When a surface Al atom (bonded to 9 Al, and to F of the adsorbate; 0.2 Å above the adsorbate-free surface's top heavy atom) beside reacted ClF3 (split into Cl (on Al) and 3 × F (on Al)) on uncovered (111) face of aluminum (adsorbed at an areal density of 0.91/nm²) is calculated with r2SCAN on r2SCAN+rVV10 geometries (remark: other products may be lower), the initial-state Bader charge of Al (no core hole) is 0.62 e and the Bader charge on core-ionised Al, counting the hole's positive charge is -0.62 e.
When C on N's site next to Hf on Al's site in wurtzite AlN (space group P63mc) (charge 0) is calculated with DFT (r2SCAN), the mean QTAIM charge q(Al) of 3 atoms 2.4 Å from the centre of the defect is 2.37 e, the mean QTAIM charge q(N) of 3 atoms 2.5 Å from the centre of the defect is -2.21 e, the mean QTAIM charge q(N) of 5 atoms 3.9 Å from the centre of the defect is -2.40 e, the mean QTAIM charge q(Al) of 3 atoms 3.9 Å from the centre of the defect is 2.40 e, the QTAIM charge of a single Al atom 4.0 Å away from the defect centre is 2.40 e and the QTAIM charge of a single Al atom 5.9 Å away from the defect centre is 2.40 e.